Simulation summary

LDA gives InGa3Te10 (Cm) (remark: doubtful: it includes the strain energy of another functional's geometry) a formation enthalpy of -0.17 eV atom⁻¹.
PBEsol gives Pb4O2SBr2 (C2/m) a static dielectric constant of 26.6.
r²SCAN+rVV10+SOC predicts that Nb2TaIr (P42/mmc) has a formation enthalpy of -0.52 eV atom⁻¹.
r2SCAN predicts that Pt2NiGa (P4/mmm) (sheared by +2.25% between the [001] and [100] axes) has a mean nearest-neighbour distance of 2.631 Å, a smallest first-neighbour distance of nickel of 2.631 Å and a d_max from Ni to its first coordination shell of 2.755 Å.
TASK gives KNa2As (Fm-3m) (lattice parameters set to KNa2Sb values) a computed bandgap energy of 2.16 eV.
PBEsol predicts that Bi2OS2 (Cmc2_1) has a lowest q = 0 optical phonon frequency ν_opt (minus sign if imaginary) of 43.77 cm-1, a mean κ_lat (T = 300 K) of 1.378 W/m-K and an average lattice thermal conductivity of the isotopically pure crystal at 300 K of 1.379 W/m-K.
r²SCAN+rVV10 predicts that Sc2SnO5 (Cmc2_1) has a formation enthalpy of -3.04 eV atom⁻¹.
r2SCAN predicts that Mg2STe (R3m) ((0001)-plane biaxial strain: +3%) has a strain-induced change in total energy of 12.60 meV atom⁻¹ and an average in-plane stress (tensile positive) of 2.365 GPa.